Calculated properties

[DFT-PBEsol] hexagonal AsAuSr(11-20) slab in P63/mmc, 4.5 Å film: VBM depth below vacuum = 3.75 eV
[DFT (r2SCAN)] HfNi5RuZn in Amm2: bulk modulus B_0 = 200 GPa
[hybrid DFT (HSE06)] Zr2TiSi2 in P4/mbm, Sc substituting for Ti, 1 in 6: DOS within ~0.4 eV of E_F = 0.633 states/eV per atom
[DFT-PBEsol] HfS3SeTa, iron-on-tantalum substitution (Fe_{Ta}) in a sheet, 1 in 6 (remark: doubtful): work function = 5.28 eV
[hybrid DFT (HSE06)] Hf3Ta4NbC8 in P2/m, Sc substituting for Ta (site 1 of 3), 1 in 8: DOS within ~0.4 eV of E_F = 0.202 states/eV per atom
[hybrid DFT (HSE06)] Ca2VO4 in Pbam, (010) surface, 4.6 Å film: magnetization M = 0.14 Bohr magnetons per atom
[WC] Ba2CrO3F in P4/nmm: magnetization M = 0.43 Bohr magnetons per atom
[DFT (r2SCAN)] monoclinic S2Ti in C2/m, isolated sheet, 4 layers: VBM depth below vacuum = 6.04 eV